DFT results

Compound  Functional  Result
Pb(111) on Si-ended CoSi(111) (FeSi structure)  r2SCAN+rVV10  ideal work of separation 1.74 J/m^2; work of adhesion (capped at twice the metal surface energy) 0.93 J/m^2; contact angle (CA) 0 deg; film–substrate separation 1.78 Å
F-43m CdSe(110) on Fm-3m MgO(100)  r2SCAN+rVV10  ideal work of separation 0.35 J/m^2; shortest film–substrate distance 2.42 Å; dipole-induced potential shift at the interface 0.95 eV